Simulation summary

Task: estimate the r2SCAN result for W2Co2NiRh (C2).
Answer: average distance d_avg from Ni to the 12 nearest atoms 2.617 Å and average distance d_avg from Rh to the 12 nearest atoms 2.623 Å

Q: What does PBEsol give for Mn4Co3Ni (Fmm2)?
A: The average distance d_avg from Ni to the 12 nearest atoms is 2.427 Å.